Computed values

Within PBEsol, a (110) surface slab of intermetallic TaAu2Cu (roughly 8 angstroms thick) is found to have a density of states N(E) averaged over approximately EF ± 0.2 eV of 0.697 states/eV per atom. Within vdW-DF, a (110) surface slab of intermetallic CaScAu4 (roughly 10 angstroms thick) is found to have a density of states N(E) averaged over approximately EF ± 0.2 eV of 0.575 states/eV per atom. The (110) surface of Ti2FeIr (Fm-3m) (8.5 Å film) was studied in LDA, where its density of states N(E) averaged over approximately EF ± 0.2 eV equals 0.608 states/eV per atom and its highest spin magnetic moment among all atomic sites equals 0.000 μB. The (001) facet of orthorhombic hafnium titanium antimonide (HfTi2Sb) (Cmcm) (5.9 Å slab) was studied in r²SCAN, where its density of states N(E) averaged over approximately EF ± 0.2 eV equals 1.351 states/eV per atom.